Simulation summary

| Crystal | System | Functional | Shortest adsorbate–surface S–Ti distance [Å] |
|---|---|---|---|
| HexSH adsorbed on bare TiN(100) | 0.86 intact molecules per nm² | rev-vdW-DF2 | 2.70 |